DFT results

formula & symmetry & case & functional & remark & formation energy with Fermi level in mid gap [eV] \\
\hline
trigonal CaVAsO$_{6}$ & P$\bar{3}$1c, trigonal & Va$_{O}$, under the most favorable growth conditions for the defect & r2SCAN with HSE06 band edges & further charges may be stable; By its imaginary polar vibration the perfect crystal would distort at 0 K, and these numbers are for the undistorted form & -1.09 \\
monoclinic Zn$_{3}$Se$_{2}$S & Cc, monoclinic & Se$_{Zn}$, lattice site 4a (0.0 0.24 0.51), growth environment most favourable for its incorporation & r2SCAN with HSE06 band edges & further charges may be stable & 2.06 \\
monoclinic strontium calcium oxide (SrCa$_{5}$O$_{6}$) & C2/m, monoclinic & La$_{Ca}$, 4h site at (0, 0.17, 0.5), under the most favorable growth conditions for the defect & r2SCAN with HSE06 band edges & - & -1.19 \\
tetragonal ordered AlSb$_{0.5}$As$_{0.5}$ & P$\bar{4}$m2, tetragonal & O$_{As}$, under the most favorable growth conditions for the defect & r2SCAN+rVV10 with HSE06 band edges & further charges may be stable & 3.13 \\